DFT results

Task: estimate the r2SCAN+rVV10 result for the reaction Si-H + HCl → Si-Cl + H2 of one molecule with one Si-H bond in silicon-rich hydrogenated amorphous silicon nitride (SiN:H) with 13% H (modelled as Si52N56H16) (at one 1.48 Å bond picked as typical, with the attacked Si bonded to 1 H and 3 N, and the leaving H to 1 Si, with the molecule beside it, before it reacts) (remark: the glass is a bond-switching model).
Answer: distance between the attacked Si and the leaving H 1.47 angstrom, r(Si_attacked–Cl_molecule) 3.81 angstrom, Cl(molecule)–H(transferred) distance 1.33 angstrom and distance d between the departing hydrogen and the hydrogen being transferred 2.84 angstrom